DFT results

With ωB97X-D3(BJ), we obtain for gaseous WBr4 (name: tungsten tetrabromide) a ZPE correction of 0.091 eV, a smallest harmonic wavenumber of 54 cm⁻¹ and a highest harmonic vibrational frequency of 301 cm⁻¹.

With ωB97X-D3(BJ), we obtain for gaseous WS2⁺ (doublet, cation of: tungsten disulfide) a ZPE correction of 0.090 eV.

Calculations on gaseous GaMe2(PH3) (name: dimethyl(phosphine)gallium) with ωB97X-D3(BJ) yield a ZPE correction of 2.671 eV.

Calculations on gaseous POF3⁻ (doublet, anion of: phosphoryl fluoride) with ωB97X-D3(BJ) yield a ZPE correction of 0.303 eV, a smallest harmonic wavenumber of 202 cm⁻¹ and a highest harmonic vibrational frequency of 1227 cm⁻¹.

With ωB97X-D3(BJ), we obtain for gaseous Sb(CF3)⁺ (doublet, cation of: (trifluoromethyl)antimony) a ZPE correction of 0.352 eV, a smallest harmonic wavenumber of 138 cm⁻¹ and a highest harmonic vibrational frequency of 1331 cm⁻¹.

With ωB97X-D3(BJ), we obtain for gaseous TiCp⁺ (triplet, cation of: (cyclopentadienyl)titanium) a ZPE correction of 2.290 eV.

With ωB97X-D3(BJ), we obtain for gaseous Ge(OMe)3⁺ (singlet, cation of: trimethoxogermanium) a ZPE correction of 3.472 eV.

Calculations on gaseous CrO⁺ (quartet, cation of: chromium monoxide) with ωB97X-D3(BJ) yield a ZPE correction of 0.059 eV and a harmonic frequency ωe of 952 cm⁻¹.

With ωB97X-D3(BJ), we obtain for gaseous Ni(C2H4)(CO)3 (name: tricarbonyl(ethylene)nickel) a ZPE correction of 2.123 eV.

Calculations on gaseous GeH2⁻ (doublet, anion of: germylene) with ωB97X-D3(BJ) yield a ZPE correction of 0.277 eV.

With ωB97X-D3(BJ), we obtain for gaseous SnH3(OH)⁺ (doublet, cation of: trihydrido(hydroxo)tin) a ZPE correction of 0.849 eV, a smallest harmonic wavenumber of 111 cm⁻¹ and a highest harmonic vibrational frequency of 3642 cm⁻¹.

With ωB97X-D3(BJ), we obtain for gaseous MoCl3(NH2) (name: amidotrichloromolybdenum) a ZPE correction of 0.797 eV, a smallest harmonic wavenumber of 81 cm⁻¹ and a highest harmonic vibrational frequency of 3658 cm⁻¹.

With ωB97X-D3(BJ), we obtain for gaseous Co(O)H2⁺ (triplet, rearranged, cation of: dihydridooxocobalt) a ZPE correction of 0.652 eV.

With ωB97X-D3(BJ), we obtain for gaseous Pd(CO)⁺ (doublet, cation of: carbonylpalladium) a ZPE correction of 0.201 eV.

Calculations on gaseous BF(OH2)⁻ (doublet, in loosely held pieces, anion of: aquafluoroboron) with ωB97X-D3(BJ) yield a ZPE correction of 0.542 eV, a smallest harmonic wavenumber of 69 cm⁻¹ and a highest harmonic vibrational frequency of 4260 cm⁻¹.

Calculations on gaseous Ru(CO)4(CNMe)⁻ (doublet, in loosely held pieces, anion of: tetracarbonyl(methyl isocyanide)ruthenium) with ωB97X-D3(BJ) yield a ZPE correction of 2.120 eV.

With ωB97X-D3(BJ), we obtain for gaseous ZrOBr⁻ (singlet, anion of: bromooxozirconium) a ZPE correction of 0.081 eV.

With ωB97X-D3(BJ), we obtain for gaseous In(CH2tBu)Cl2⁺ (doublet, cation of: dichloro(neopentyl)indium) (remark: the ion is at best metastable) a ZPE correction of 4.101 eV.

With ωB97X-D3(BJ), we obtain for gaseous Ti(OH) (name: hydroxotitanium) (remark: a ground state's spin is unsure) a ZPE correction of 0.310 eV.

Calculations on gaseous YCl⁻ (doublet, anion of: yttrium monochloride) with ωB97X-D3(BJ) yield a ZPE correction of 0.017 eV and a harmonic frequency ωe of 268 cm⁻¹.

Calculations on gaseous Ag(PMe3) (name: (trimethylphosphine)silver) with ωB97X-D3(BJ) yield a ZPE correction of 3.115 eV.

With ωB97X-D3(BJ), we obtain for gaseous AlMe2(acac)⁺ (doublet, cation of: (acetylacetonato)dimethylaluminium) a ZPE correction of 5.022 eV.

Calculations on gaseous Ru(chd)(CO)2⁺ (doublet, cation of: dicarbonyl(1,3-cyclohexadiene)ruthenium) with ωB97X-D3(BJ) yield a ZPE correction of 3.893 eV.

With ωB97X-D3(BJ), we obtain for gaseous TeO3 (name: tellurium trioxide) a ZPE correction of 0.215 eV.

Calculations on gaseous ZnMe(CF3) (name: methyl(trifluoromethyl)zinc) with ωB97X-D3(BJ) yield a ZPE correction of 1.334 eV.

With ωB97X-D3(BJ), we obtain for gaseous CuCl(NH3) (name: amminechlorocopper) a ZPE correction of 1.087 eV, a smallest harmonic wavenumber of 112 cm⁻¹ and a highest harmonic vibrational frequency of 3600 cm⁻¹.

With ωB97X-D3(BJ), we obtain for gaseous GeMeI2⁺ (singlet, cation of: diiodo(methyl)germanium) a ZPE correction of 1.045 eV, a smallest harmonic wavenumber of 28 cm⁻¹ and a highest harmonic vibrational frequency of 3199 cm⁻¹.

Calculations on gaseous Ga(NMe2)3 (name: tris(dimethylamido)gallium) with ωB97X-D3(BJ) yield a ZPE correction of 6.732 eV.

Calculations on gaseous ClO3 (name: chlorine trioxide) with ωB97X-D3(BJ) yield a ZPE correction of 0.307 eV.

With ωB97X-D3(BJ), we obtain for gaseous RhCp(CO)(CNMe)⁻ (doublet, anion of: carbonyl(cyclopentadienyl)(methyl isocyanide)rhodium) a ZPE correction of 3.742 eV.

Calculations on gaseous SnHEt2⁺ (singlet, cation of: diethylhydridotin) with ωB97X-D3(BJ) yield a ZPE correction of 3.731 eV.

With ωB97X-D3(BJ), we obtain for gaseous SiCl2(NMe2)2⁺ (doublet, cation of: dichlorobis(dimethylamino)silane) a ZPE correction of 4.619 eV.